Calculated properties

## La4AlSn3 (space group Pmm2), Cd substituting for Al, 1 in 4
GGA-PBEsol results
energy of substitution: 0.27 eV

## Nb4CoRu3Al2 (space group C2)
PET-OMat-S (machine-learned potential) results
remark: doubtful: the cell and its end members may not have kept one structure
mixing energy relative to Nb2Co2Al and Nb2Ru2Al in the Immm structure: 7.310 meV per atom

## Ga8Te4Se3S (space group P1), Pb substituting for Ga (site 3 of 8), 1 in 16
HSE06+D3(BJ) results
computed E_LUMO − E_HOMO: 0.000 eV

## Ti2TaGe6 (space group No. 21), gallium substitutional on germanium (GaGe) (next to 5 Ge, 1 Ta and 4 Ti), sublattice concentration 1/24
optB88-vdW results
density of states within about 0.4 eV of the Fermi energy: 0.389 states/eV per atom